orthorhombic CaNiFeO(PO<sub>4</sub>)<sub>2</sub> [Pnma]; r2SCAN+U; shear modulus: 44 GPa; Young's modulus: 116 GPa
NaCaPr6Ni16In16 [C2/m]; DFT (PBEsol); bulk modulus: 82 GPa
cubic MoTcO<sub>6</sub> [Fm-3m]; r2SCAN meta-GGA; shear modulus: 125 GPa; Young's modulus: 318 GPa
orthorhombic Ag<sub>2</sub>GeTe<sub>2</sub>S [Cmc2<sub>1</sub>]; HSE06+D3; magnetic moment: 0.00 μB per atom
trigonal Fe<sub>3</sub>Al<sub>2</sub>CO<sub>2</sub> [P-3m1]; r2SCAN meta-GGA; shear modulus: 51 GPa; Young's modulus: 140 GPa
CaRh2Zn3 [P6/mmm]; DFT (PBEsol); formation energy: -0.43 eV per atom
orthorhombic Bi<sub>2</sub>O<sub>3</sub> [Cmcm], ion: Cu, by: interstitial, charge: 1, directions: 1; HSE06 (on a learned potential's structures, which DFT didn't relax again where its forces were small, with any size correction from that potential's own relaxations, and in HSE06's lattice); migration barrier for interstitial Cu⁺ along the easiest path, by HSE06: 0.31 eV
monoclinic LiCo<sub>34</sub>BO<sub>36</sub> [Pm]; r2SCAN+U; density: 5.14 g/cm³; energy above competing phases: 19 meV/atom